Calculations on CoAuS₂ (space group R-3m) with r²SCAN yield a calculated direct gap Eg,dir of 1.375 eV.

With BEEF-vdW, we obtain for Nb4AlSiC2 (space group P-6m2) a mean density of states in a window of roughly ±0.4 eV centred on EF of 0.396 states/eV per atom.

With HSE, we obtain for a (11-20)-oriented ordered Cd₀.₈Zn₀.₂S surface (space group R3m) (8.1 Å film) a calculated direct gap Eg,dir of 2.761 eV.

With r²SCAN, we obtain for a (0001)-oriented MoV₄ surface (space group R-3m) (17.4 Å film) a specific surface energy of 3.3 J m-2.

Calculations on the (11-20) surface of BeZn2Se2Te (space group P3m1) (9.9 Å film) with GGA-PBEsol yield a valence band maximum below the vacuum level of 5.6 eV.

With GGA-PBEsol, we obtain for Ag₅Zr (space group C2/m) a mean density of states in a window of roughly ±0.4 eV centred on EF of 0.440 states/eV per atom.

With HSE, we obtain for a neutral aluminum self-interstitial (Alᵢ) in AlGa₅InSb₇ (space group Cm) (42-atom cell, from the pure elements) (remark: doubtful: it includes the strain energy of another functional's geometry) a formation energy E_f of 2.0 eV.

With GGA-PBEsol, we obtain for AlKFr₂Cl₆ (space group Fm-3m) a Poisson's ratio (Voigt–Reuss–Hill average) of 0.286, a polycrystalline longitudinal sound velocity of 2.948 km s⁻¹, a polycrystalline shear wave velocity of 1.613 km s⁻¹ and a Debye temperature from elastic constants of 172.7 K.